r2SCAN meta-GGA predicts that tetragonal La$_{3}$Cu$_{2}$O$_{7}$ in I4/mmm (constrained to the La$_{3}$Pd$_{2}$O$_{7}$ lattice) has an average nearest-neighbour interatomic distance of 2.170 Å and a ⟨d⟩ from the Cu site to its 6 NNs of 2.046 Å.
r2SCAN meta-GGA gives Ru4CoPtAl6 in P4/mmm (+1% biaxial strain in the (001) plane, other dimensions held) an average nearest-neighbour interatomic distance of 2.567 Å, a min. Pt–1NN distance of 2.682 Å and a longest Pt bond length in the first coordination shell of 3.013 Å.
HSE06 hybrid DFT gives h-tungsten trioxide in P6/mmm (applied [1$\bar{1}$00]–[0001] shear of +2.25%) an average nearest-neighbour interatomic distance of 1.897 Å, a min. O–1NN distance of 1.895 Å and a longest O bond length in the first coordination shell of 1.898 Å.
r2SCAN meta-GGA predicts that tetragonal V$_{2}$Pb in I4/mmm (constrained to the V$_{2}$Sn lattice) has an average nearest-neighbour interatomic distance of 2.633 Å and a ⟨d⟩ from the Pb site to its 10 NNs of 2.828 Å.
GGA-PBEsol predicts that monoclinic Na$_{2}$LaScTe$_{4}$ in P2/m (constrained to the Na$_{2}$YScTe$_{4}$ lattice) has an average nearest-neighbour interatomic distance of 3.013 Å and a ⟨d⟩ from the La site to its 6 NNs of 3.120 Å.
r2SCAN meta-GGA predicts that tetragonal Au$_{3}$Cd$_{4}$ in I4/mmm (constrained to the Au$_{3}$Ag$_{4}$ lattice) has an average nearest-neighbour interatomic distance of 2.814 Å and a ⟨d⟩ from the Cd site to its 10 NNs of 2.878 Å.
r2SCAN meta-GGA predicts that Ag3InSnBi in R3 (remark: doubtful: the cell's symmetry or starting geometry may have kept it from a lower structure) has an average nearest-neighbour interatomic distance of 2.976 Å, a min. In–1NN distance of 3.239 Å and a longest In bond length in the first coordination shell of 3.600 Å.
HSE06 hybrid DFT predicts that rhombohedral Pb$_{4}$CdS$_{3}$Se$_{2}$ in R3m (+1.5% equibiaxial strain in (11$\bar{2}$0), other strain components zero) has an average nearest-neighbour interatomic distance of 2.887 Å, a min. Cd–1NN distance of 2.782 Å and a longest Cd bond length in the first coordination shell of 3.213 Å.